formula & symmetry & method & remark & energy relative to the composition-weighted average of ZnZr$_2$NiIn and ZnZr$_2$PdIn in their Cmmm forms [meV per atom] \\
\hline
Zn$_2$Zr$_4$NiPdIn$_2$ & No. 38 & WC & doubtful: it includes the strain energy of another functional's geometry & 2.665 \\